First-principles data

| compound | system | method | remark | result |
|---|---|---|---|---|
| reaction SiF3-SiH(SiH3)2 + F⁻ (Si-Si cleavage, aqueous, Si cluster model) | microsolvated by 3 extra waters, 1 mol/L etchant, associative route | PBE0-D3(BJ)/SMD//B3LYP-D4 | this method missed its lab check | Gibbs energy of the first intermediate relative to the separated reactants (adduct, 25 °C) -22.7 kJ/mol; Gibbs energy of the second transition state relative to the separated reactants (Si-O forms, 25 °C) 1.9 kJ/mol; Gibbs energy of the second intermediate relative to the separated reactants (adduct, 25 °C) -4.4 kJ/mol; Gibbs energy of the third transition state relative to the separated reactants (Si-Si breaks, 25 °C) 35.4 kJ/mol; Gibbs energy of the third intermediate relative to the separated reactants (with the bond broken and a new group on the center, 25 °C) 10.0 kJ/mol; Gibbs energy of the product complex relative to the separated reactants (25 °C) -102.4 kJ/mol |
| aqueous cleavage of the Ga-O bond of Ga(OH)2(H2O)-OIn(OH)2(H2O) (a cluster model of an oxide of In, Ga, Zn or Sn, such as IGZO or ITO) by HF2⁻ | 3 additional explicit water molecules, 1 M etchant, pathway in which the metal first binds the incoming group | ωB97M-V/C-PCM//B3LYP-D4 | this method missed its lab check; includes the metal's uptake of water; the metal may hold too few waters; forms with a further bridge, which can be much lower, were left out | Gibbs energy of the first intermediate relative to the separated reactants (with the bond whole and a new group other than water on the metal, 25 °C) -78.2 kJ/mol; Gibbs energy of the second transition state relative to the separated reactants (Ga-F forms, 25 °C) -62.4 kJ/mol; Gibbs energy of the second intermediate relative to the separated reactants (with the bond whole and a new group other than water on the metal, 25 °C) -91.4 kJ/mol |
| oxidative attack of aqueous HO2⁻ on the Ge–Si bond of the GeH2F–SiH3 cluster model of SiGe | 3 additional explicit water molecules, 1 M etchant, stepwise oxidation | ωB97M-V/C-PCM//B3LYP-D4 | this method missed its lab check | Gibbs energy of the first intermediate relative to the separated reactants (adduct, 25 °C) 8.4 kJ/mol; Gibbs energy of the second intermediate relative to the separated reactants (with the bond whole, 25 °C) -21.6 kJ/mol; Gibbs energy of the third intermediate relative to the separated reactants (with the bond broken and nothing in its place, 25 °C) -22.3 kJ/mol; Gibbs energy of the fourth transition state relative to the separated reactants (Ge-O forms and O-O breaks, 25 °C) 9.8 kJ/mol; Gibbs energy of the product complex relative to the separated reactants (25 °C) -480.6 kJ/mol |
| wet-etch cleavage of the Si-C bond of SiF3-CH2F by HF2⁻ in water (cluster stand-in for an as-deposited or plasma-exposed low-k film) | microsolvated by 3 extra waters, 1 mol/L etchant, associative route | LC-ωPBE-D3(BJ)/SMD//B3LYP-D4 | this method missed its lab check | Gibbs energy of the first intermediate relative to the separated reactants (adduct, 25 °C) -22.4 kJ/mol; Gibbs energy of the second transition state relative to the separated reactants (Si-F forms and H transfer, 25 °C) 6.5 kJ/mol; Gibbs energy of the second intermediate relative to the separated reactants (adduct, 25 °C) -6.7 kJ/mol; Gibbs energy of the third transition state relative to the separated reactants (Si-C breaks and 2 H transfers, 25 °C) 79.2 kJ/mol; Gibbs energy of the product complex relative to the separated reactants (25 °C) -148.4 kJ/mol |
| reaction in which H2O2 in water oxidizes the silicon–tin bond of the SiGeSn model cluster SiF3-SnH3 | 3 additional explicit water molecules, 1 M etchant, stepwise oxidation | PBE0-D3(BJ)/SMD//B3LYP-D4 | this method missed its lab check | Gibbs energy of the first intermediate relative to the separated reactants (adduct, 25 °C) 24.6 kJ/mol; Gibbs energy of the second transition state relative to the separated reactants (Si-O forms, 25 °C) 60.3 kJ/mol; Gibbs energy of the second intermediate relative to the separated reactants (adduct, 25 °C) 54.7 kJ/mol; Gibbs energy of the third transition state relative to the separated reactants (Sn-O forms, Si-Sn breaks, O-O breaks and H transfer, 25 °C) 59.5 kJ/mol |
| Al–O bond cleavage in Al(OH)2(H2O)-OAl(OH)2(H2O) (Al2O3 cluster model) by HO2⁻ in aqueous solution with the anion's O–O bond left intact | 3 additional explicit water molecules, 1 M etchant, pathway in which the metal first binds the incoming group | r²SCAN-D4/SMD//B3LYP-D4 | this method missed its lab check; includes the metal's uptake of water; the metal may hold too few waters; forms with a further bridge, which can be much lower, were left out | Gibbs energy of the first intermediate relative to the separated reactants (with the bond whole and a new group other than water on the metal, 25 °C) -39.6 kJ/mol |
| the aqueous oxidation of the Ge-S bond of GeH2(OH)-SGeH3 (a cluster model of GeS2) by H2O2 | 3 further explicit waters, etchant at 1 mol/L, multistep oxidation | ωB97M-V/SMD//B3LYP-D4 | this method missed its lab check | Gibbs energy of the first intermediate relative to the separated reactants (with the bond whole after the oxidant has split, 25 °C) -50.7 kJ/mol; Gibbs energy of the second transition state relative to the separated reactants (2 H transfers, 25 °C) -45.1 kJ/mol |
| aqueous cleavage of the Ge-O bond of Ge(GeH3)3-OH (a cluster model of germanium) by HF2⁻ | microsolvated by 3 extra waters, 1 mol/L etchant, associative route | ωB97M-V/SMD//B3LYP-D4 | this method missed its lab check | Gibbs energy of the first intermediate relative to the separated reactants (adduct, 25 °C) 38.7 kJ/mol; Gibbs energy of the second intermediate relative to the separated reactants (adduct, 25 °C) 22.7 kJ/mol |